Computed values

HSE06 run on In₃GaSe₃S, neutral selenium vacancy (site 3 of 3) in a sheet, vs. pure elements, 32 atoms/cell finished: formation energy = 2.2 eV
HSE06 run on ScHf₂Pt₂ (P4/mbm), neutral scandium vacancy, vs. pure elements, 30 atoms/cell (remark: doubtful: it includes the strain energy of another functional's geometry) finished: formation energy = 2.2 eV
PBEsol run on W2Mo5 (I4/mmm), neutral Mo vacancy (next to 8 W), 35-atom cell, Mo-rich finished: formation energy = 3.6 eV
r²SCAN run on Ba₂SrAu₆ (P-31m), neutral barium vacancy, vs. pure elements, 27 atoms/cell finished: formation energy = 3.6 eV